According to r2SCAN+rVV10, rhombohedral K₅H₄Br (R3̄m, No. 166) has an ab-plane hole mass of 13 m₀ and a m*_h,∥c of 5.5 m₀.
At the r2SCAN+rVV10 level, monoclinic C₁₂H₁₅Cl₃NO₅P (P2₁, No. 4) shows an effective hole mass parallel to b of 12 m₀.
According to r2SCAN+rVV10, monoclinic C₇H₅O₂Cl (P2₁, No. 4) has an effective hole mass parallel to b of 8.4 m₀, a m_h* (10° from a) of 11 m₀ and a hole effective mass at 10° from the normal to the ab plane of 26 m₀.
According to r2SCAN, BaZnO2 (Cmcm) has a m*_h,∥c of 0.82 m₀ and a hole effective mass along the a axis of 5.0 m₀.
According to r2SCAN+U+rVV10, monoclinic SrCdMn₂Cl₈ (P2/m, No. 10) has a m*_h (∥ [101]) of 0.63 m₀, an effective hole mass parallel to b of 8.7 m₀ and a hole mass m_h at 4 degrees from [101̄] of 14 m₀.
According to r2SCAN, tetragonal CsBaMg₂F₇ (P4/mmm, No. 123) has an ab-plane hole mass of 4.8 m₀.
According to r2SCAN+rVV10, KTlRuO4 (P-1) has a hole effective mass m_h* at 20° from the (100) normal of 6.1 m₀, a hole mass m_h at 24 degrees from [011] of 12 m₀ and a hole mass m_h at 6 degrees from [111̄] of 17 m₀.
At the r2SCAN+U level, monoclinic V₂OF₄ (C2/c, No. 15) shows a m_h* (3° from a) of 13 m₀.
At the r2SCAN+U level, tetragonal Rb₃Mn₂Cl₂F₅ (I4/mmm, No. 139) shows an ab-plane hole mass of 20 m₀ and a m*_h,∥c of 9.7 m₀.
At the r2SCAN level, orthorhombic K₂BeS₂ (Ibam, No. 72) shows a m*_h,∥c of 0.96 m₀, an effective hole mass parallel to b of 3.1 m₀ and a hole effective mass along the a axis of 12 m₀.
At the r2SCAN level, triclinic AgPd(CO₃)₂ (P1̄, No. 2) shows a hole effective mass m_h* at 23° from the (100) normal of 1.9 m₀, a hole mass m_h at 22 degrees from [011̄] of 6.3 m₀ and a hole mass m_h at 2 degrees from [11̄1̄] of 30 m₀.
At the r2SCAN+U level, triclinic MgCrV(PO₄)₂(OH)₂ (P1̄, No. 2) shows a hole mass m_h at 13 degrees from [111] of 5.5 m₀ and a hole effective mass at 7° from the b axis of 6.3 m₀.